First-principles data

compound; case; functional; remark; result
baddeleyite (zirconium oxide); Mg_{Zr}–Hᵢ complex, charge 0, spin 1/2, about C1 symmetry, nucleus: Mg with 6 O at 2.05 to 2.35 Å and 1 H at 2.12 Å, part of the defect, 2.56 Å from the atom with the most spin; r2SCAN on HSE06 geometries; this charge is never the stable one; "CQ(²⁵Mg) -4.89 MHz; net unpaired spin inside the atomic Voronoi polyhedron 0.001 electrons"
elementary step HCOOH* → HCOO* + H* on CH₂CHCH₂-covered Rh(211) with 2.8 preadsorbed CH₂CHCH₂ per nm²; surface cell area 1.07 nm²; rev-vdW-DF2; this method missed its lab check on clean surfaces' barriers; "forward activation barrier from the adsorbed reactant 0.26 eV; Ea of the reverse step, with the products adsorbed apart as the reference 1.08 eV; transition-state destabilization relative to the clean surface, both energies referenced to the gas (positive = less stable) 0.30 eV"
CH₃Br(ads) → CH₃(ads) + Br(ads) on Al-terminated D023-ZrAl₃(110); -; optB88-vdW//rev-vdW-DF2; not checked against measurements; reaction energy relative to isolated adsorbed species, without coadsorbate interactions -2.04 eV
cubic yttrium(III) oxide; Sb_{Y}, charge -3, spin 1/2, on the Y site with 6 O at a mean 2.28 Å, about C2 symmetry, nucleus: O with 3 Y at 2.20 to 2.23 Å, 3.26 Å from the atom with the most spin, mean of 2 alike; PBEsol on HSE06 geometries; this charge is never the stable one; "a_iso(¹⁷O) -11.5 MHz; ¹⁷O anisotropic HFCC A_aniso (A∥ = A_iso + 2A_aniso) -3.41 MHz; e²qQ/h for ¹⁷O -0.69 MHz; net unpaired spin inside the atomic Voronoi polyhedron 0.030 electrons"
a-InGaO (In:Ga = 1:5); "O atom (bonded to 3 Ga; 2.34 Å from the defect) at interstitial H (charge -1; as H on metal; nearest metals Ga at 1.6 Å, Ga at 2.1 Å, In at 2.9 Å, Ga at 3.0 Å and Ga at 3.0 Å)"; r2SCAN; "not checked against measurements; a learned potential made the glass; usually not the lowest form at this charge; without the cell's charged background, about 0.2 eV higher per unit of positive charge; with the core hole its sign may differ"; "initial-state ΔBE(O 1s) vs. the O mean in the defect-free film -0.38 eV; initial-state O 1s core-level binding energy shift relative to the same atom in the defect-free structure -0.14 eV"
non-polar orthorhombic (Pbcn) ZrO2 with N on 3.12% of the anion sites and Cl on 3.12% of the anion sites; Zr₃₂O₆₀N₂Cl₂ cell at its equilibrium lattice parameters; r2SCAN+rVV10; -; V per cation 37.38 Å³
amorphous InGaZnO4 (cooled at 3 K/ps); "O atom (bonded to 1 In, 1 Ga and 2 Zn; 2.74 Å from the defect) at an O vacancy with one H 4.4 Å away (charge +1; as H on metal; the missing O was bonded to 2 Ga and 1 Zn; the metals nearest to the vacant site are Ga at 1.8 Å, Ga at 2.0 Å, Zn at 2.7 Å, Zn at 2.9 Å and Zn at 3.2 Å)"; HSE06 on r2SCAN geometries; "such values missed their lab check; a learned potential made the glass; the sign means little, as η is near 1"; electric quadrupole coupling constant C_Q of the O-17 nucleus 2.58 MHz
hexagonal lanthanum(III) oxide; C_{O}, net spin moment: 1 μB for charge +3, 2 μB for charge +2, metastable defect configuration for charge +3; HSE06; one charge is never the lowest (negative U); "ε(3+/2+) − Ev 1.99 eV; Ec − ε(3+/2+) 3.25 eV"